First-principles data

GdAuSnTe3 (Cmcm) by r2SCAN+rVV10 -> minimum gold–tellurium bond distance d_min 2.77 angstrom, minimum gadolinium–tellurium bond distance d_min 3.12 angstrom, minimum tin–tellurium bond distance d_min 3.20 angstrom
monoclinic Rb2BaThSe4 (P2/m) by r2SCAN+rVV10 shifted to the HSE06 gap -> long-wavelength refractive index 2.19, ε_inf 4.78, 589 nm refractive index 2.32, optical birefringence (λ → ∞) 0.123, birefringence Δn at 589 nm 0.162, direct absorption edge (α = 1 μm⁻¹) 3.35 eV
monoclinic KLiFeCl4 (P2_1) by r2SCAN+U+rVV10 shifted to the HSE06 gap -> long-wavelength refractive index 1.73, ε_inf 3.00, 589 nm refractive index 1.76, optical birefringence (λ → ∞) 0.022, birefringence Δn at 589 nm 0.025, Abbe value 36
cubic Cu7Zn (Fm-3m) by r²SCAN -> elastic modulus c11 187 GPa, elastic modulus c12 140 GPa, elastic modulus c44 86.4 GPa
orthorhombic Rb3RuH7 (Fmm2) by r²SCAN -> minimum ruthenium–hydrogen bond distance d_min 1.64 angstrom, minimum rubidium–hydrogen bond distance d_min 2.71 angstrom
monoclinic Ru5Si3 (Cm) by r²SCAN -> calculated electronic band gap 0.00 eV
orthorhombic BaSr5Mg6 (Cmmm) by r²SCAN (remark: metallic, and in good metals electrons carry most of the heat) -> bulk/shear modulus ratio 1.73, longitudinal acoustic velocity 3.63 km s⁻¹, shear-wave speed c_s 2.08 km s⁻¹, average sound velocity 2.31 km s⁻¹, θ_D 205 K, minimum lattice thermal conductivity 0.38 W m⁻¹ K⁻¹
monoclinic RbBeAs (C2/m) by r2SCAN+rVV10 -> m_h* along b 0.15 m₀, effective mass of holes at 5° to the c-axis 20 m₀
tetragonal Ti4MoBi2 (I4/mcm) by r²SCAN -> bulk modulus 79 GPa
rhombohedral Na4Ce3PmS8 (R-3m) by r²SCAN -> electron DOS mass m_de 1.2 m₀, N_C (300 K) 3.2e+19 cm^-3, energy separation to the next conduction band of the same spin 0.00 eV, energy offset to the CBM of the other spin channel 0.13 eV, m_h* (DOS) 24 m₀, effective density of states in the valence band at 300 K 2.9e+21 cm^-3
monoclinic C10H20O6 (P2_1) by r2SCAN+rVV10 -> atomic volume 7.9 Å³/atom
monoclinic Ag5Rh2F12 (C2/m) by r²SCAN -> silver 4d occupation number per atom 9.8, DOS-weighted average of E − E_VBM over occupied Ag 4d states -1.33 eV, rhodium 4d occupation number per atom 7.1, DOS-weighted average of E − E_VBM over occupied Rh 4d states -2.59 eV, fluorine 2p occupation number per atom 5.6, DOS-weighted average of E − E_VBM over occupied F 2p states -4.63 eV
monoclinic Rh4Sn3Si (Pm) by r²SCAN -> CIELAB lightness L* 78, a* (CIELAB colour) -1, CIELAB yellow-blue coordinate b* 5, CIELAB chroma C* 5
monoclinic AgBiSnTe3 (P2_1/m) by r2SCAN shifted to the HSE06 gap + SOC -> long-wavelength refractive index 5.43, ε_inf 29.5, 589 nm refractive index 4.08, optical birefringence (λ → ∞) 1.401, birefringence Δn at 589 nm 1.683, direct absorption edge (α = 1 μm⁻¹) 0.86 eV
tetragonal Sc4IrIn3 (P4/mmm) by r²SCAN -> indium 5p occupation number per atom 2.5, occupied In 5p band center relative to the Fermi level -2.59 eV
orthorhombic Mg14CrVO16 (Pmmm) by r2SCAN+U -> bulk modulus 167 GPa
orthorhombic BaTb2S4 (Pnma) by r2SCAN+rVV10 -> mean Bader atomic volume of barium 25.7 Å³, mean Bader atomic volume of terbium 16.2 Å³, mean Bader atomic volume of sulfur 30.3 Å³
YMg2Ge (P4/mmm) by r²SCAN -> plasma frequency 5.17 eV, root-mean-square Fermi velocity 8.38 ×10⁵ m/s, figure of merit ρ_0λ 15.8 ×10⁻¹⁶ Ω m², smallest principal plasma frequency 4.82 eV, largest intraband plasma frequency 5.33 eV, product of bulk resistivity and mean free path (ρ_0λ) along the optimal axis 15.1 ×10⁻¹⁶ Ω m²
tetragonal TiNbMoAl (P4mm) by r²SCAN -> plasma frequency 2.86 eV, root-mean-square Fermi velocity 3.75 ×10⁵ m/s, figure of merit ρ_0λ 24.9 ×10⁻¹⁶ Ω m², smallest principal plasma frequency 2.58 eV, largest intraband plasma frequency 3.00 eV, product of bulk resistivity and mean free path (ρ_0λ) along the optimal axis 24.0 ×10⁻¹⁶ Ω m²
TiPd5Au2 (I4/mmm) by r²SCAN -> Re(ε) at 633 nm -15, imaginary part of the dielectric function at 633 nm 36
Sc4IrCu2Al (R-3m) by r²SCAN -> mean Bader atomic volume of scandium 11.2 Å³, mean Bader atomic volume of iridium 30.2 Å³, mean Bader atomic volume of copper 20.7 Å³, mean Bader atomic volume of aluminum 23.8 Å³
orthorhombic Cs3PaTe4 (Cmmm) by r2SCAN+rVV10 shifted to the HSE06 gap -> index of refraction along a at a wavelength of 589 nm 2.59, index of refraction for b-polarized light (589 nm) 2.98, refractive index along the c axis at 589 nm 2.69
tetragonal VGa3 (I4/mmm) by r²SCAN -> first-neighbor distance r(Ga–Ga) 2.62 angstrom, minimum vanadium–gallium bond distance d_min 2.62 angstrom
monoclinic CsCo2P6O18 (C2/m) by r2SCAN+U -> oxygen 2p occupation number per atom 4.9, occupied O 2p band center relative to the Fermi level -4.09 eV